Within r2SCAN meta-GGA, corundum-type Tl2O3 is found to have a field gradient Vzz (Tl) of 12.5 ×10²¹ V/m², a field gradient's asymmetry (Tl) of 0.00, a field gradient Vzz (O) of -5.97 ×10²¹ V/m², a field gradient's asymmetry (O) of 0.53, a quadrupole coupling size (O) of 3.69 MHz and a highest NQR line (O) of 1.06 MHz.

Within r2SCAN meta-GGA, Y3Ir7Si4 (space group C2/m, #12) is found to have a reflectance (450 nm) of 50 %, a reflectance (550 nm) of 50 %, a reflectance (633 nm) of 54 % and a reflectance (650 nm) of 54 %.

Within r2SCAN meta-GGA, Ca2PtGe3 (space group Cm, #8) is found to have a states at Fermi level with spin-orbit coupling of 0.24 per eV per atom.

Within r2SCAN+rVV10 shifted to the HSE06 gap, Cs2GeI2Br2 (space group I4/mmm, #139) is found to have a refractive index at long wavelengths of 2.42, an electronic permittivity of 5.85, a refractive index at 589 nm of 2.66, a birefringence at long wavelengths of 0.645, a birefringence at 589 nm of 0.887 and an onset of direct absorption at 1 per μm of 1.31 eV.